indium gallium oxide (amorphous, 1 In per 2 Ga), O atom (bonded to 3 Ga; 1.74 Å from the defect) at an O vacancy (charge 0; the missing O was bonded to 1 In and 2 Ga; nearest metals Ga at 1.4 Å, Ga at 2.0 Å, In at 2.1 Å, Ga at 3.4 Å and Ga at 3.4 Å)
functional: r2SCAN meta-GGA
remark: not checked against measurements; a learned potential made the glass; with the core hole its sign may differ
O 1s XPS binding energy shift (initial-state approximation) referenced to the mean of all O sites in the defect-free film: 0.56 eV
O 1s binding energy shift in the initial-state approximation, relative to the same atom without the defect: 0.15 eV

a-InGaZnO (In:Ga:Zn = 1:3:2), O atom (bonded to 1 In and 2 Ga; 3.08 Å from the defect) at interstitial H (charge -1; as H on metal; nearest metals In at 1.8 Å, Ga at 2.7 Å, Ga at 2.7 Å, Zn at 2.8 Å and Zn at 2.9 Å)
functional: r2SCAN meta-GGA
remark: not checked against measurements; a learned potential made the glass; usually not the lowest form at this charge; without the cell's charged background, about 0.2 eV higher per unit of positive charge; with the core hole its sign may differ
O 1s XPS binding energy shift (initial-state approximation) referenced to the mean of all O sites in the defect-free film: -0.03 eV
O 1s binding energy shift in the initial-state approximation, relative to the same atom without the defect: -0.02 eV